[TASK] As3≡Ga• dangling bond near the HfO₂/GaAs(110) interface, 0.9 Å into GaAs from interface 1 (top (110) face of GaAs, in contact with HfO₂) (remark: one site in one model; shallow levels aren't counted): charge state with minimum formation energy at the GaAs VBM = 1 e, q(EF = E_CBM), GaAs = -1 e
[r²SCAN] interstitial H near the interface of pseudomorphic Al0.25Ga0.75As on GaAs(001), 5.6 Å into the Al0.25Ga0.75As from interface 1, bonded to 1 As + 1 Ga at charge +1, bonded to 1 Al at charge -1 (remark: one site in one model; shallow levels aren't counted): charge state with minimum formation energy at the GaAs VBM = 1 e, q(EF = E_CBM), GaAs = -1 e